First-principles data

- Mg2HgGe in Fm-3m: LDA lowest optical phonon at the zone centre (negative if imaginary) 72.80 cm⁻¹
- Cd2Al2S2Se3 in P-3m1, same cell size and shape as Mg2Al2S2Se3: rVV10 lowest optical phonon at the zone centre (negative if imaginary) 37.41 cm⁻¹
- CdI2-type SiS2 in P-3m1, +2.25% strain applied along the [11-20] axis: PET-OMAD-S+D3(BJ) (machine-learned potential) lowest optical phonon at the zone centre (negative if imaginary) 251.4 cm⁻¹
- HP-Bi2O3, (0001)-plane biaxial strain: +1.6%: PBEsol lowest optical phonon at the zone centre (negative if imaginary) 36.95 cm⁻¹, mean electronic relative permittivity 7.448, long-wavelength refractive index (mean over directions) 2.729, birefringence (extraordinary less ordinary index) 0.033 [expt.: unstrained Bi2O3 (P21/c): refractive index 2.45 (at 589 nm)]